[r2SCAN+rVV10] Nd₂Br₅ in P2₁/m: net non-4f magnetic moment = 0.00 μB per formula unit
[r²SCAN] Sr₆NiGa in Amm2: net magnetic moment μ = 0.0 μ_B/atom